DFT results

[GGA-PBEsol] chalcopyrite AgGaS2 [I-42d, no. 122], substitutional chromium on the silver site, 1 in 8: substitution energy = 0.77 eV
[HSE] ZnCd4S5 [I-4]: strong-absorption onset (α = 10 μm⁻¹) = 3.916 eV, spectral reflectance at 589 nm = 16.48 %, index of refraction at 589 nm = 2.367, extinction coefficient at 589 nm = 0.002, index of refraction at 193 nm = 2.820, extinction coefficient at 193 nm = 1.058
[HSE] K2TlBr3 [Immm, no. 71]: formation enthalpy = -1.61 eV atom⁻¹
[HSE] NbFeP [Pnma, no. 62]: formation enthalpy = -0.59 eV atom⁻¹
[GGA-PBEsol] Ca4Cu3Zn [Pmm2], neutral C interstitial, 32-atom cell, from the pure elements: energy of formation = 1.52 eV
[BEEF-vdW] Ba3MoO6 [C2/m, no. 12]: average electron effective mass = 0.87 m_0
[r²SCAN] Au2PdSn(100) surface [I-4m2, no. 119], 6.1 Å film (remark: doubtful): density of states within about 0.2 eV of the Fermi energy = 0.395 states/eV per atom
[DFT-LDA] CdO(0001) surface [P6_3/mmc, no. 194], 11.8 Å film: E_surf = 0.67 J m⁻² [experimental value: CdO (Fm-3m): mean surface energy 0.5 J/m² (rough surface enthalpy from heat of dissolution of powder, heat of solution calorimetry)]
[HSE] Ru2NiCuAl2 [P4mm], neutral Ni-on-Al antisite (8-fold site), 24-atom cell, from the pure elements (remark: doubtful: it includes the strain energy of another functional's geometry): energy of formation = 1.99 eV
[r²SCAN] MnFe3Ni [R3m], (11-20) surface, 8.5 Å film (remark: doubtful: it includes the strain energy of another functional's geometry): E_surf = 1.56 J m⁻²
[PET-MAD-S 1.6 (machine-learned potential)] Cu2HgGeSSe3 [Cm, no. 8] (remark: without LO-TO splitting): highest phonon wavenumber at q = 0 (without LO–TO splitting) = 316 cm⁻¹
[HSE] Pd5SnP [P4/mmm, no. 123], substitutional indium on the tin site, 1 in 4: density of states within about 0.4 eV of the Fermi energy = 0.280 states/eV per atom
[GGA-PBEsol] Co2NiCu3 [P3m1, no. 156], substitutional gallium on the nickel site (next to 6 Cu and 6 Ni), 25% Ga: density of states within about 0.4 eV of the Fermi energy = 0.850 states/eV per atom, electron spin polarization in an energy window around E_F = -54.44 %, net spin magnetic moment per cell = 14.31 μ_B, maximum local spin moment = 1.670 μ_B
[TM] ScZrSnC [P-6m2], neutral Zr-on-Sc antisite, 32-atom cell, from the pure elements (remark: doubtful: it includes the strain energy of another functional's geometry): energy of formation = -0.44 eV
[r²SCAN] BaMnCO3F2 [P6_3/m, no. 176], substitutional potassium on the barium site, 1 in 6: unit-cell parameter a = 4.921 angstrom, lattice constant c = 9.784 angstrom, doped-site bond distance d_avg, averaged over the 12 nearest neighbours = 2.975 angstrom, relative variation of the volume per atom = -0.259 %
[r2SCAN+D3(BJ)] HgS [Pnma, no. 62]: orientationally averaged effective hole mass (harmonic average) = 0.767 m_0, Voigt–Reuss–Hill shear modulus = 11.29 GPa, aggregate Young's modulus Y (VRH) = 29.45 GPa, Hill-averaged Poisson ratio = 0.304